geikielite (magnesium metatitanate) [R-3, #148]
functional: the Bethe-Salpeter equation (on r2SCAN's bands, from G0W0's gap)
calculated optical gap (first bright exciton, based on the G₀W₀ band gap): 4.89 eV

trigonal Sc2In4O9 [P-3c1, #165]
functional: the Bethe-Salpeter equation (on r2SCAN's bands, from G0W0's gap)
calculated optical gap (first bright exciton, based on the G₀W₀ band gap): 4.43 eV

cubic Ca4Ta6O19 [I23, #197]
functional: the Bethe-Salpeter equation (on r2SCAN's bands, from G0W0's gap)
calculated optical gap (first bright exciton, based on the G₀W₀ band gap): 4.43 eV

Na3Ti2Si2O8(PO4) [Cc]
functional: the Bethe-Salpeter equation (on r2SCAN's bands, from G0W0's gap)
calculated optical gap (first bright exciton, based on the G₀W₀ band gap): 4.85 eV

rhombohedral RhBO3 [R-3c, #167]
functional: the Bethe-Salpeter equation (on r2SCAN's bands, from G0W0's gap)
calculated optical gap (first bright exciton, based on the G₀W₀ band gap): 2.69 eV

calcium-ferrite-type CaGa2O4
functional: the Bethe-Salpeter equation (on r2SCAN's bands, from G0W0's gap)
calculated optical gap (first bright exciton, based on the G₀W₀ band gap): 5.65 eV

tetragonal Hf3TiO8 [I-42m, #121]
functional: the Bethe-Salpeter equation (on r2SCAN's bands, from G0W0's gap)
calculated optical gap (first bright exciton, based on the G₀W₀ band gap): 4.92 eV